First-principles data

(110) face of bare tungsten, ordered monolayer of the phosphonic acid C6H7O3P (R-PO(OH)2 → RPO3H* + ½ H2, R = phenyl), 4.04 molecules/nm², 2 per cell by r²SCAN+rVV10 on rev-vdW-DF2 geometries (remark: not checked against measurements; a ring has leant over, and binds through its carbons; a proton has passed between the heads, so the equation gives their average form) -> reaction energy per molecule (from the uncoated surface and the gas, negative if favourable) -3.52 eV
TiO2 (anatase, (101) surface, no adsorbates), ordered monolayer of the thiol C11H25NS (R-SH → RS* + H*, R = 11-aminoundecyl, H* on a surface anion), 5.17 molecules/nm², 2 per cell by r²SCAN+rVV10 on rev-vdW-DF2 geometries (remark: not checked against measurements; protons moved, so the layer isn't quite the equation's product) -> reaction energy per molecule (from the uncoated surface and the gas, negative if favourable) -1.85 eV
unfunctionalized AlN(10-10), ordered monolayer of the phosphonic acid C12H11O3P (R-PO(OH)2 → RPO3H* + H*, R = biphenyl-4-yl, H* on a surface anion), 4.32 molecules/nm², 2 per cell by rev-vdW-DF2 (remark: not checked against measurements; protons moved, so the layer isn't quite the equation's product; the molecules pull a cation off the surface, and may etch it) -> reaction energy per molecule (from the uncoated surface and the gas, negative if favourable) -6.11 eV, reaction energy per area (from the uncoated surface and the gas, negative if favourable) -26.4 eV/nm²
bare Ru(10-10), ordered monolayer of the carboxylic acid C13H26O2 (R-COOH → RCOO* + ½ H2, R = dodecyl), 3.49 molecules per nm², 2 per cell by BEEF-vdW on rev-vdW-DF2 geometries (remark: not checked against measurements) -> reaction energy per molecule (from the uncoated surface and the gas, negative if favourable) -2.30 eV, work function of the uncoated surface 4.95 eV
unfunctionalized TiN(100), ordered monolayer of the alcohol C10H5F17O (R-OH → RO* + ½ H2, R = 1H,1H,2H,2H-perfluorodecyl), 3.2 molecules/nm², 2 per cell by optB88-vdW on rev-vdW-DF2 geometries (remark: not checked against measurements) -> reaction energy per molecule (from the uncoated surface and the gas, negative if favourable) -2.52 eV
bare monoclinic ZrO2(-111), ordered monolayer of the amine C6H7N (R-NH2 → RNH2*, R = phenyl), 4.51 molecules per nm², 2 per cell by r²SCAN+rVV10 on rev-vdW-DF2 geometries (remark: not checked against measurements) -> reaction energy per molecule (from the uncoated surface and the gas, negative if favourable) -1.32 eV
unfunctionalized TiC(100), ordered monolayer of the thiol C8H18S (R-SH → RS* + ½ H2, R = octyl), 3.57 molecules/nm², 1 per cell by BEEF-vdW on rev-vdW-DF2 geometries (remark: not checked against measurements) -> reaction energy per molecule (from the uncoated surface and the gas, negative if favourable) -0.96 eV, work function of the uncoated surface 4.65 eV
(100) face of bare copper, ordered monolayer of the alkyne C8H6 (R-C≡CH → RCC* + ½ H2, R = phenyl), 3.94 molecules/nm², 2 per cell by r²SCAN+rVV10 on rev-vdW-DF2 geometries (remark: not checked against measurements) -> reaction energy per molecule (from the uncoated surface and the gas, negative if favourable) -1.80 eV, work function of the uncoated surface 4.69 eV